Computed values

Crystal; Space group; Case; Method; Bulk modulus B0 [GPa]
NaBaAgGeS4; I-4; -; PET-OMat-S (machine-learned potential); 38
Cu5Ru; Cmmm; at 5 GPa; PBEsol; 215